Computed values

| Formula | System | Theory | Remark | Mean O 1s binding energy shift in the initial-state approximation, relative to the same atoms without the defect [eV] |
|---|---|---|---|---|
| amorphous InGaZnO4 | 13 non-hydroxyl O atoms (those within 4 Å of the defect) at interstitial H (charge +1; as a hydroxyl; nearest metals Zn at 2.3 Å, Zn at 2.4 Å, Zn at 2.5 Å, In at 2.5 Å and In at 2.7 Å) | r2SCAN | not checked against measurements; a learned potential made the glass; without the cell's charged background, about 0.2 eV higher per unit of positive charge | 0.10 |